PBE gives tetragonal Al1 Bi2 Fe1 O6 (P4/mmm) an electronic density of states near the Fermi level (within about 0.2 eV) of 0.323 states/eV per atom and a spin polarisation near the Fermi level of -58.29 %.